DFT results

Task: estimate the r²SCAN result for the (131) surface of CaBi2 (Cmcm).
Answer: surface energy 0.46 J/m²

Q: What does r²SCAN give for monoclinic Y₆Pt₂C (001) (C2/m) (remark: perhaps lowered by a distortion)?
A: The surface energy is 0.97 J/m².

Q: What does r²SCAN give for a (310) slab of tetragonal K₃Ta(O₂)₄ (potassium tetraperoxotantalate) (I4̄2m) (remark: may be polar)?
A: The surface energy is 0.53 J/m².

Q: What does r²SCAN give for a (310) slab of tetragonal ThGeO₄ (thorium germanate) (I4₁/amd)?
A: The surface energy is 1.07 J/m².

Task: estimate the r²SCAN result for tetragonal GaOF (302) (P4₁2₁2).
Answer: surface energy 0.95 J/m²

Q: What does r²SCAN give for monoclinic GeIrS (100) (P2₁/c)?
A: The surface energy is 0.78 J/m².

Task: estimate the r²SCAN+rVV10 result for the (0001) surface of SrAg2Se2 (P-3m1).
Answer: surface energy 0.52 J/m²

Task: estimate the r²SCAN+rVV10 result for rhombohedral HgGa₄Sb₄Te (112̄3) (R3m).
Answer: surface energy 0.64 J/m²

Q: What does r²SCAN give for a (001) slab of monoclinic Te₂O₅ (ditellurium pentoxide) (P2₁)?
A: The surface energy is 0.54 J/m².

Task: estimate the r²SCAN result for tetragonal SrPd₄Si₂ (211) (P4₂/mnm).
Answer: surface energy 1.11 J/m²

Task: estimate the r²SCAN result for a (011) slab of monoclinic Sc₂Ge₂O₇ (scandium pyrogermanate) (P2₁/c).
Answer: surface energy 1.13 J/m²

Q: What does r²SCAN give for cubic MnRh₃ (110) (Pm3̄m)?
A: The surface energy is 2.33 J/m².

Task: estimate the r²SCAN result for the (001) surface of YTa3N6 (P21/m) (remark: may be polar).
Answer: surface energy 1.40 J/m²

Q: What does r²SCAN give for orthorhombic Sr₂Ag₅Cd₅ (012) (Pmmm)?
A: The surface energy is 0.76 J/m².

Q: What does r²SCAN give for tetragonal Ca₃Ga₂Sn₂GeO₁₂ (100) (I4₁/acd) (remark: may be polar)?
A: The surface energy is 1.62 J/m².

Task: estimate the r²SCAN+rVV10 result for tetragonal AgCu₂SbS₄ (211) (I4̄).
Answer: surface energy 0.50 J/m²

Q: What does r²SCAN give for a (001) slab of monoclinic Ca₂B₆O₁₁ (dicalcium hexaborate) (P2₁/c)?
A: The surface energy is 0.86 J/m².

Task: estimate the r²SCAN result for the (10-11) surface of La3ZnCrS7 (P63) (remark: may be polar).
Answer: surface energy 0.70 J/m²

Q: What does r²SCAN+rVV10 give for monoclinic Ca₅Au₄ (100) (P2₁/c)?
A: The surface energy is 0.79 J/m².

Q: What does r²SCAN give for rhombohedral LiTbS₂ (0001) (R3̄m) (remark: may be polar)?
A: The surface energy is 1.29 J/m².

Task: estimate the r²SCAN+rVV10 result for the (210) surface of ullmannite-type IrSbSe (P213).
Answer: surface energy 1.70 J/m²

Task: estimate the r²SCAN result for the (010) surface of Hf7B6CN2 (Cmmm).
Answer: surface energy 1.74 J/m²

Q: What does r²SCAN give for monoclinic LaPr₃Ga₄O₁₂ (121̄) (Pm)?
A: The surface energy is 1.31 J/m².

Q: What does r²SCAN+rVV10 give for the (100) surface of pyrite-type CdS2 (Pa-3)?
A: The surface energy is 0.49 J/m².